With r²SCAN+rVV10, we obtain for the band of the antisymmetric N-H stretch of NH2 bonded to Si (3 modes per cell) at the reacting site before the step N-H* + SiMe3(NMe2) → N-SiMe3* + HNMe2 on Si(100)-(2×1) with 0.5 ML NH2 and 0.5 ML H (one of each on every dimer, NH2 all on one side of the row) (1.2 nm² cell) a harmonic band position averaged over modes with intensities as weights of 3569 cm-1, an anharmonic frequency (Morse estimate) of 3410 cm-1 and an ω_harm (D in place of H) of 2630 cm-1.
Calculations on the band of the bend of OH bonded to Si (mixed with the motion of the slab's own bonds; Si-O stretch of OH bonded to Si; 2 modes per cell) at the reacting site before the step O-H* + GaMe3 → O-GaMe2* + CH4 on α-cristobalite SiO2(101) with 4.9 single silanols per nm² (1.6 nm² cell) with rev-vdW-DF2 (remark: such values missed their lab check in r2SCAN+rVV10) yield a harmonic band position averaged over modes with intensities as weights of 976 cm-1.